Calculated properties

Crystal & Space group & System & Method & Remark & Result \\
\hline
bare Cu(100) & - & ordered monolayer of C6H6O (R-OH → RO* + ½ H2, R = phenyl), 4.51 molecules per nm², 2 per cell & optB88-vdW on rev-vdW-DF2 geometries & this kind of calculation missed its lab check; such changes were mostly too negative; noisy by about 0.05 eV & change in work function on coating -0.30 eV \\
ZrB$_{2}$ & P6/mmm & Cd$_{\mathrm{Zr}}$, rich limits set by the pure elements or spontaneous vacancies, ignoring other compounds & r²SCAN & not checked against measurements; may not be converged with the cell's size & solution energy (Zr-rich, Cd from bulk Cd) 5.59 eV; solution energy (B-rich, Cd from bulk Cd) 2.40 eV \\